First-principles data

We ran r2SCAN+rVV10 on the reaction SiH4(g) + H* → SiH3* + H2(g) (exchange with a surface group; the molecule's Si atom gives one of its own H atoms to the leaving group, and takes the surface's) at a surface In atom on H-terminated InN(0001) (H on 3 of every 4 surface atoms, 1.30 nm² slab cell) and found that its Si-In bond length of the newly formed bond in the product is 2.59 Å and its Si-H bond length of the newly formed bond in the product is 1.49 Å.